Simulation summary

triclinic Ta2Mo9(100) slab (No. 2), 15.5-Å-thick slab by r²SCAN+SOC → electronic density of states near the Fermi level (within about 0.2 eV) 0.710 states/eV per atom
YNi2B2C (I4/mmm), (100) surface, 7.0 Å film by DFT (LDA) → electronic density of states near the Fermi level (within about 0.2 eV) 0.502 states/eV per atom
tetragonal CaScSe2(100) slab (No. 129), 4.0-Å-thick slab by vdW-DF3-opt2 → electronic density of states near the Fermi level (within about 0.2 eV) 0.768 states/eV per atom
rhombohedral Zr3NbC2N2(11-20) slab (No. 166), 8.1-Å-thick slab by BEEF-vdW → electronic density of states near the Fermi level (within about 0.2 eV) 0.452 states/eV per atom
Sc2RuBi (P4/mmm), (110) surface, 4.6 Å film by DFT (PBEsol) → electronic density of states near the Fermi level (within about 0.2 eV) 0.799 states/eV per atom
tetragonal RhBi4 (No. 125) by DFT (PBEsol) → electronic density of states near the Fermi level (within about 0.2 eV) 0.536 states/eV per atom, GH 19.14 GPa, VRH-averaged elastic modulus E 52.61 GPa, elastic tensor component C11 128.8 GPa, elastic tensor component C12 52.75 GPa, elastic tensor component C13 49.93 GPa
orthorhombic Sc5BiTe4(010) slab (No. 71), 5.8-Å-thick slab by hybrid DFT (HSE06) → electronic density of states near the Fermi level (within about 0.2 eV) 0.641 states/eV per atom
tetragonal PtCu4(110) slab (No. 139), 7.7-Å-thick slab by BEEF-vdW → electronic density of states near the Fermi level (within about 0.2 eV) 0.377 states/eV per atom